Calculated properties

We ran r²SCAN ΔSCF on r²SCAN+rVV10 geometries on a surface Al atom (bonded to 3 O, and to F of the adsorbate; 0.2 Å below the adsorbate-free surface's top heavy atom) beside reacted WF6 (split into F5W (on Al and O) and F (on Al)) on bare amorphous Al2O3 (coverage 0.90 per nm²) (remark: its lab check passed, but had no case like this; one small patch, and a learned potential made the glass; other products may be lower) and found that its Al 2p3/2 binding energy shift relative to the substrate peak is 0.49 eV, its initial-state term of ΔEB(Al 2p3/2) relative to the substrate line is 0.10 eV and its final-state term of ΔEB(Al 2p3/2) relative to the substrate peak is 0.39 eV.
We ran ωB97M-V//ωB97X-D3(BJ) on the gas-phase dissociation Pt(NH2)(acac)⁻ → Pt(NH2) + acac⁻ (acac: acetylacetonato) (remark: not checked against measurements) and found that its dissociation energy D_0 is 1.90 eV.
We ran rev-vdW-DF2 on an ordered monolayer of the amine C8H19N (R-NH2 → RNH2*, R = octyl) on clean rutile SnO₂(110) (4.66 molecules per nm², 2 per cell) (remark: this kind of calculation missed its lab check; sensitive to the slab's thickness; such changes were mostly too negative; not every molecule is bonded to the surface) and found that its ΔΦ (vacuum level shift, no band bending) is -2.09 eV.
When F on C's site next to Mg on Si's site in 4H-SiC (P63mc) (4H polytype, charge 0, spin 1/2, on the hexagonal site of C and the quasi-cubic site of Si, about C1 symmetry, nucleus: Si with 3 C at 1.85 to 1.86 Å, with the most spin) is calculated with r²SCAN on HSE06 geometries (remark: this charge is never the stable one; the isotropic part lacks core polarization), the isotropic ²⁹Si hyperfine parameter A_iso is -366 MHz and the ²⁹Si dipolar hyperfine coupling T (A∥ = a_iso + 2T) is -61.3 MHz.
When lithium fluoride (LiF) (Fm3̄m, #225) (in tension along [100], other stresses relaxed) is calculated with DFT-r2SCAN, the length of the most stretched Li–F bond at 0% tensile strain is 1.995 Å, the length of the most stretched Li–F bond at 1% tensile strain is 2.015 Å, the length of the most stretched Li–F bond at 2.5% tensile strain is 2.045 Å, the length of the most stretched Li–F bond at 5% tensile strain is 2.094 Å and the length of the most stretched Li–F bond at 7.5% tensile strain is 2.144 Å.
We ran LAK on r²SCAN geometries on a Ga atom (bonded to 4 O; 2.75 Å from the defect) (the lower in coupling of 2 such) at interstitial H (charge -1; as a hydroxyl; nearest metals Zn at 2.2 Å, Ga at 2.6 Å, Ga at 2.7 Å, Ga at 2.8 Å and Ga at 2.9 Å) in Ga-Zn-O in the amorphous phase (Ga:Zn at. ratio 5:1) (remark: such values missed their lab check; a learned potential made the glass; metals trap two of the electrons; includes a lasting rearrangement of the glass) and found that its ⁷¹Ga C_Q is -17.5 MHz.
We ran r²SCAN+rVV10//rev-vdW-DF2 on the reaction Mo(acac)3* → Mo(CH3C(O)CC(CH3)O)(acac)2* + H* on Mo(110) precovered with 4.6 CH3 per nm² (1.75 nm² cell, acac: acetylacetonate) (remark: the same calculation in rev-vdW-DF2 missed its lab check on clean surfaces' barriers; any barrier to entering the layer is left out) and found that its ETS − E(gas-phase reactant) is -2.91 eV.
We ran G0W0@ωB97X-D3(BJ)//ωB97X-D3(BJ) on gaseous GaMe2I (name: iododimethylgallium) and found that its electron binding energy of occupied level 1, numbered downward from the highest with degenerate levels taken together is 9.3 eV.
When monoclinic HfO₂ (P21/c) with Sr on 3.12% of its metal sites, 1.56% of its O sites vacant as charge compensation and an extra 1.56% vacant without it (stress-free, one quasi-random Hf31SrO62 cell) is calculated with r²SCAN+rVV10 (remark: not checked against measurements), the energy referenced to the polar Pca21 structure is -27.6 meV per formula unit.
We ran rev-vdW-DF2 on an ordered monolayer of the thiol C8H18S (R-SH → RS* + ½ H2, R = octyl) on bare CoSi2(111), ending in a Si-Co-Si trilayer (5.47 molecules per nm², 2 per cell) (remark: not checked against measurements) and found that its SAM formation energy per molecule vs the unfunctionalized surface and gas-phase precursor (negative if exothermic) is -1.25 eV, its ΔE_rxn per unit area (vs uncoated surface + gas, negative if exothermic) is -6.8 eV/nm² and its work function of the unfunctionalized surface is 5.31 eV.
When Sn replacing Hf neighboring interstitial H in m-hafnium(IV) oxide (net spin 0 μB at charge -1 and 1 μB at charge -2, in a metastable form at charge -2) is calculated with DFT-r2SCAN (remark: one charge is never the lowest (negative U); the pair isn't bound at some charges), the mass-weighted displacement ΔQ between charge states -1 and -2 is 1.96 amu^½ Å and the maximum ionic displacement between the -1 and -2 charge states is 0.19 Å.
When Co diffusion along the Σ7 (21-30)[0001] symmetric tilt grain boundary in hcp Ru is calculated with RPBE (remark: the same calculation in r2SCAN missed its lab check), the ΔE_sub of Co relative to the most stable Co state there is 0.00 eV, the energy of the Co–vacancy pair on the Ru lattice sites above the Co ground-state configuration there is 0.84 eV and the interstitial or interstitialcy Co defect energy, with the most stable Co state there as zero is 0.56 eV.
We ran DFT-r2SCAN on an O atom (bonded to 1 In and 3 Zn; 3.59 Å from the defect) at an O vacancy (charge +2; the missing O was bonded to 4 Zn; nearest metals Zn at 1.9 Å, Zn at 2.2 Å, Zn at 2.5 Å, Zn at 2.5 Å and Zn at 3.3 Å) in In-Zn-O in the amorphous phase (In:Zn at. ratio 1:5) (remark: such values missed their lab check; a learned potential made the glass) and found that its ¹⁷O quadrupole coupling constant (C_Q) is -2.18 MHz and its EFG asymmetry parameter η is 0.89.
When adsorbed Rh(CH₃C(O)CHC(CH₂)O)(CO)₂ on the (100) surface of rhodium is calculated with rev-vdW-DF2, the shortest Rh(adsorbate)–Rh(surface) bond length is 2.69 Å, the shortest adsorbate-to-substrate C–Rh bond distance is 1.95 Å, the shortest adsorbate-to-substrate O–Rh bond distance is 2.08 Å, the maximum C-C bond length within the adsorbate is 1.51 Å, the longest rhodium-oxygen bond length in the adsorbate is 2.21 Å and the longest carbon-oxygen bond length in the adsorbate is 1.36 Å.
We ran rev-vdW-DF2 on the reaction SiH3N(C(CH3)(NCH3))(CH3)* → SiH2N(C(CH3)(NCH3))(CH3)* + H* on Sc/Si-terminated ScSi(010) (axes c < a < b) (remark: not checked against measurements) and found that its ΔE_rxn (species adsorbed separately) is -0.17 eV.
When antiparallel (AP) GaSe-type AlS on HfS₂, stacked AbC AccA from bottom to top (sites lettered from the bottom, anions in capitals, strained to a common lattice) is calculated with HSE06 on r²SCAN+rVV10 geometries (remark: not checked against measurements), the valence-band maximum (VBM) energy referenced to the upper vacuum level, at a fraction 0.30 of the path from Γ to K is -6.639 eV, the share of the VBM partial charge density in layer 1 from the bottom is 10 %, the share of the VBM partial charge density in layer 2 from the bottom is 90 %, the CBM at M vs. vacuum (top surface) is -4.990 eV, the projected weight of the lowest-energy conduction band state on layer 1 from the bottom is 100 % and the projected weight of the lowest-energy conduction band state on layer 2 from the bottom is 0.00 %.